DFT results

Crystal & Space group & Case & experimental value & Functional & Remark & Result \\
\hline
AuPd & R-3m, No. 166 & Pt_{Au} defect, biaxial ε∥ = -0.5% in (0001) ({111} in cubic indices), 1/16 substitution & - & LDA (VWN) & doubtful & mean density of states in a window of roughly ±0.4 eV centred on EF 0.733 states/eV per atom \\
MoWGeSi3 & P4mm, No. 99 & - & - & PBEsol & - & average volume per atom 13.7 A^3/atom \\
indium(III) telluride & R-3m, No. 166 & sheet, 1 monolayer & - & PBE+D3(BJ) & - & heat of formation -0.15 eV/atom \\
thortveitite-type scandium disilicate & - & (110) surface plane, thickness t = 10.1 Å & - & WC & - & E_vac − E_VBM 7.13 eV \\
GaP & P3m1 & Sn substituting for Ga, under +0.75% of biaxial strain in the (0001) plane, 1 in 18 & - & LDA & doubtful: it includes the strain energy of another functional's geometry & substitution energy 1.33 eV \\
Bi2InSbS6 & Cm & - & - & r²SCAN+D3(BJ) & - & density 5.683 g cm⁻³; mean NN distance 2.551 Å; lattice parameter a 14.48 Å; unit-cell edge length b 3.797 Å; unit-cell parameter c 9.042 Å; β angle of the conventional unit cell 95.19 ° \\
germanium dioxide & - & (101) film, roughly 7 angstroms thick & - & PBEsol & - & lattice parameter a 4.428 Å; unit-cell edge length b 5.284 Å; mean NN distance 1.785 Å; thickness excluding van der Waals radii 6.734 Å \\
C7Si & P3m1, No. 156 & - & - & HSE06 & - & theoretical minimum direct band gap 4.307 eV \\
beta-silicon nitride & - & (0001) surface plane, thickness t = 4.4 Å & Si3N4 (amorphous): electron affinity = 2.1 eV & HSE06@PBE & - & EA 4.15 eV \\
Mn2ThGe2 & I4/mmm, No. 139 & - & - & PBEsol & - & heat of formation -0.49 eV/atom \\
Nb2WMoSe8 & Pmm2 & neutral W interstitial, 24-atom cell, from the pure elements & - & LDA & doubtful: it includes the strain energy of another functional's geometry & energy of formation 1.51 eV \\
GaInSeS & - & sheet & - & HSE06 & doubtful & E_vac − E_VBM 6.78 eV \\